Computed values

Q: What does PBE+U give for V2CoMg2O8 in #64?
A: The lattice constant a is 6.105 Å, the b-axis length is 11.60 Å and the c is 8.410 Å.

Task: estimate the PBEsol result for VTaS5 in #6 (at a pressure of 3 GPa).
Answer: lattice constant a 4.551 Å, b-axis length 3.991 Å, c 7.293 Å, ρ 4.924 g/cm³, average distance from each atom to its closest neighbor 2.278 Å and d_min(S–first shell) 2.209 Å